First-principles data

Within PBEsol+DMFT, the Co-Cu compound CoCu in P6_3/mmc, no. 194 is found to have a maximum dynamically screened moment of a d shell in the paramagnetic state of 0.947 μ_B, a max. d-shell μ_inst of 1.627 μ_B and a quasiparticle mass renormalization of 2.681.